Computed values

* Mn3Pt4Ga (I4/mmm): r²SCAN minimum Mn–Pt interatomic distance 2.68 Å, minimum Pt–Ga interatomic distance 2.68 Å